DFT results

When tetraisopropoxohafnium adsorbed on a full inhibitor layer of acetic acid (bound by AcOH + OH* → C2H3O2* + H2O; 3.4 per nm²) on OH-terminated amorphous SiO₂ (4.1 OH nm⁻²) (A = 1.45 nm² per cell) is calculated with r²SCAN+rVV10 (remark: not checked against measurements; one patch of a glass that a learned potential made; the slab has a lower form), the molecular adsorption energy (negative if bound) is -1.66 eV.
When tricarbonyl(trimethylenemethane)ruthenium adsorbed on a full inhibitor layer of bis(dimethylamino)dimethylsilane (bound by SiMe2(NMe2)2 + H* → SiC4H12N* + C2H7N; 2.0 per nm²) on OH- and NH-terminated β-Si₃N₄(0001) (6.0 OH/nm², 6.0 NH/nm²) (A = 1.50 nm² per cell) is calculated with HSE06-D3(BJ)//r²SCAN+rVV10 (remark: not checked against measurements; the slab has a lower form), the molecular adsorption energy (negative if bound) is -0.46 eV.
We ran rev-vdW-DF2//r²SCAN+rVV10 on (1,3-cyclohexadiene)(p-cymene)ruthenium adsorbed on a full inhibitor layer of acetylacetone (enol) (bound by Hacac → C5H7O2* + ½ H2; 2.5 per nm²), less one molecule per cell, on clean ruthenium (0001) surface (A = 1.57 nm² per cell) (remark: not checked against measurements) and found that its molecular adsorption energy (negative if bound) is -0.87 eV.
We ran rev-vdW-DF2//r²SCAN+rVV10 on HfI4 adsorbed on a full inhibitor layer of bis(dimethylamino)dimethylsilane (bound by SiMe2(NMe2)2 + H* → SiC4H12N* + C2H7N; 1.7 per nm²) on OH-terminated amorphous HfO₂ (6.7 OH nm⁻²) (A = 1.19 nm² per cell) (remark: not checked against measurements; one patch of a glass that a learned potential made) and found that its molecular adsorption energy (negative if bound) is -0.51 eV.
When HfCl4 adsorbed on a full inhibitor layer of butanethiol (bound by BuSH → C4H9S* + H*; 2.5 per nm²) on bare TiC(100) (1.21 nm² cell) is calculated with rev-vdW-DF2//r²SCAN+rVV10 (remark: not checked against measurements), the molecular adsorption energy (negative if bound) is -2.36 eV.
We ran rev-vdW-DF2//r²SCAN+rVV10 on MoOCl4 adsorbed on a full inhibitor layer of ethanol (bound by EtOH + OH* → C2H5O* + H2O; 5.4 per nm²), less one molecule per cell, on OH-terminated amorphous Al₂O₃ (7.2 OH nm⁻²) (A = 1.11 nm² per cell) (remark: not checked against measurements; one patch of a glass that a learned potential made; the slab has a lower form) and found that its molecular adsorption energy (negative if bound) is -0.78 eV.
When tris(dimethylamino)(methyl)silane adsorbed on bare Mo(110) (1.12 nm² cell) is calculated with r²SCAN+rVV10, the molecular adsorption energy (negative if bound) is -1.74 eV.
When benzotriazole adsorbed on clean copper (111) surface (A = 0.88 nm² per cell) is calculated with optB88-vdW//r²SCAN+rVV10 (remark: not checked against measurements), the molecular adsorption energy (negative if bound) is -0.88 eV.
When tetrakis(dimethylamido)titanium adsorbed on a full inhibitor layer of butanethiol (bound by BuSH + OH* → C4H9S* + H2O; 2.7 per nm²), less one molecule per cell, on OH-terminated amorphous TiO₂ (4.1 OH nm⁻²) (A = 1.46 nm² per cell) is calculated with optB88-vdW//r²SCAN+rVV10 (remark: not checked against measurements; one patch of a glass that a learned potential made), the molecular adsorption energy (negative if bound) is -1.69 eV.
When tricarbonyl(trimethylenemethane)ruthenium adsorbed on (111)-oriented TiN terminated by a full monolayer of fluorine instead of the next plane of nitrogen (A = 0.93 nm² per cell) is calculated with r²SCAN+rVV10 (remark: not checked against measurements), the molecular adsorption energy (negative if bound) is -0.44 eV.
When bis(ethylcyclopentadienyl)ruthenium adsorbed on a full inhibitor layer of ethanol (bound by EtOH + OH* → C2H5O* + H2O; 4.5 per nm²) on monoclinic ZrO₂(1̄11), hydroxylated (4.5 bridging OH per nm²) (A = 1.33 nm² per cell) is calculated with optB88-vdW//r²SCAN+rVV10 (remark: not checked against measurements), the molecular adsorption energy (negative if bound) is -0.89 eV.
When MoCl5 adsorbed on a full inhibitor layer of butanal (bound by butanal → C4H7O* + H*; 3.8 per nm²), less one molecule per cell, on bare C54-phase TiSi₂(001) (A = 1.57 nm² per cell) is calculated with r²SCAN+rVV10 (remark: not checked against measurements; a better pose may have been missed; the slab has a lower form), the molecular adsorption energy (negative if bound) is -2.10 eV.
When bis(ethylcyclopentadienyl)ruthenium adsorbed on a full inhibitor layer of acetylacetone (enol) (bound by Hacac → C5H7O2* + ½ H2; 2.7 per nm²), less one molecule per cell, on clean tungsten (110) surface (A = 1.48 nm² per cell) is calculated with r²SCAN+rVV10 (remark: not checked against measurements), the molecular adsorption energy (negative if bound) is -1.58 eV.
We ran r²SCAN+rVV10 on (benzene)(1,3-cyclohexadiene)ruthenium adsorbed on AlN(0001) surface terminated by NH₂ on three quarters of the top Al and by NH₃ on the remaining quarter (A = 1.00 nm² per cell) (remark: not checked against measurements; the polar slab has an unscreened field) and found that its molecular adsorption energy (negative if bound) is -0.62 eV.